Computed values

optB88-vdW//rev-vdW-DF2 run on CCO* dissociation to C2* + O* at the (110) surface of tungsten (remark: the same calculation in rev-vdW-DF2 missed its lab check) finished: forward barrier Ea,fwd, referenced to the adsorbed reactant = 0.58 eV
optB88-vdW//rev-vdW-DF2 run on cyclo[C(CH2CH3)(SiCl2)CHCHCHCH]* → EtCp* + SiCl2* on Si-terminated CoSi2(111) (remark: the same calculation in rev-vdW-DF2 missed its lab check) finished: forward barrier Ea,fwd, referenced to the adsorbed reactant = 0.67 eV
r2SCAN+rVV10//rev-vdW-DF2 run on the reaction SiH2* → SiH* + H* on Ru(0001) (remark: the same calculation in rev-vdW-DF2 missed its lab check) finished: forward barrier Ea,fwd, referenced to the adsorbed reactant = 0.02 eV
optB88-vdW//rev-vdW-DF2 run on the reaction SiClCH3* → SiCH3* + Cl* on Si-terminated IrSi(011) (axes b < a < c) (remark: the same calculation in rev-vdW-DF2 missed its lab check) finished: forward barrier Ea,fwd, referenced to the adsorbed reactant = 0.32 eV
rev-vdW-DF2 run on MoCl5* → MoCl4* + Cl* on Mo(110) precovered with 7.1 CH3/nm², in-plane cell area 1.12 nm² (remark: this method missed its lab check on clean surfaces' barriers; the layer rearranges into a higher form than its reference, and a lower one may exist) finished: forward barrier Ea,fwd, referenced to the adsorbed reactant = 0.43 eV, TS energy vs. gas-phase reactant = -1.67 eV
RPBE//rev-vdW-DF2 run on reaction SiCl2I2* → SiCl2I* + I* on Si-terminated ZrSi2(021) (axes c < a < b) (remark: the saddle is mainly another motion than the bond's breaking; the reactant is unbound in this method, so this means little; the top lies below the separated reactants or products) finished: forward barrier Ea,fwd, referenced to the adsorbed reactant = -0.19 eV
rev-vdW-DF2 run on dissociation of adsorbed SiN into adsorbed N and Si on Al-terminated Al3Ta(110) (remark: this method missed its lab check; the top lies below the separated reactants or products) finished: forward barrier Ea,fwd, referenced to the adsorbed reactant = 0.86 eV
r2SCAN+rVV10//rev-vdW-DF2 run on CF2O* dissociation to CF2* + O* at the (111) surface of rhodium (remark: the same calculation in rev-vdW-DF2 missed its lab check; the slab's lower magnetic state isn't used) finished: forward barrier Ea,fwd, referenced to the adsorbed reactant = 1.04 eV, TS energy vs. gas-phase reactant = 0.16 eV